PBE predicts that Y₂NiGa₈ in P4/mmm has a largest spin moment on one atom of 0.000 μB.
PBEsol predicts that VFe2Co in P4/mmm (-1.5% uniaxial strain along [100]) (remark: doubtful) has a density of states within about 0.2 eV of the Fermi level of 1.014 states/eV per atom, a mean Fermi velocity of 2.184 10⁵ m/s, a spin polarisation near the Fermi level of -60.36 %, a largest spin moment on one atom of 1.768 μB, an energy relative to the unstrained cell of 1.532 meV/atom and a uniaxial stress, positive in tension of -2.736 GPa.